First-principles data

Calculations on double perovskite Cs2AgInF6 (Fm-3m) with DFT (r2SCAN) yield a density ρ of 5.39 g/cm3, an energy relative to the most stable decomposition products of -56 meV atom⁻¹ and a crystal binding energy relative to isolated atoms of 3.83 eV atom⁻¹.

Calculations on Co1 S4 Ti1 V1 (Cm) with DFT (r2SCAN) yield a volume of 16.4 Å³ per atom.

With DFT-PBE, we obtain for V₂CH (R3̄m) a magnetic moment of 0.00 μB/atom.

With DFT (r2SCAN), we obtain for Ca1 Cu1 F6 K1 (R3̄m) a largest site-resolved magnetic moment of 1.24 μB, a magnetisation μ0M of 0.00 T and an energy of the lowest non-ferromagnetic order relative to the ferromagnetic state of -4 meV per magnetic atom.

With r2SCAN+U+rVV10, we obtain for CrC₂O₄·2H₂O (I222) a largest site-resolved magnetic moment of 3.16 μB, a magnetisation μ0M of 0.00 T and an energy of the lowest non-ferromagnetic order relative to the ferromagnetic state of -6 meV per magnetic atom.

Calculations on Ru2 Sc1 Ti1 (Fm3̄m) with DFT (r2SCAN) yield a magnetic moment of 0.00 μB/atom.

With r2SCAN+rVV10, we obtain for MgZn3Te4 (P-4m2) a density ρ of 5.17 g/cm3, an energy relative to the most stable decomposition products of 9 meV atom⁻¹ and a crystal binding energy relative to isolated atoms of 2.76 eV atom⁻¹.

Calculations on Cl5 H4 K1 (P4/nbm) with r2SCAN+rVV10 yield a volume of 23.3 Å³ per atom.